Formula; Symmetry; System; Theory; Volume [Å³/atom]
H2Cd2O2BrCl; P3m1; SL with (m, n) = (2, 2); SevenNet-l3i5 (machine-learned potential); 16.6